First-principles data

| Formula | Symmetry | System | Theory | d(Ga–Bi) of the most stretched bond at shear strain γ = 38.5% [Å] |
|---|---|---|---|---|
| GaAs (gallium arsenide) | #216 | ordered alloy formed by replacing 1 out of every 8 As atoms with Bi, electrically neutral F$\bar{4}$3m cell of Ga$_8$As$_7$Bi, shear loading along [11$\bar{2}$] on (111), fully relaxed apart from the imposed shear | r2SCAN | 2.811 |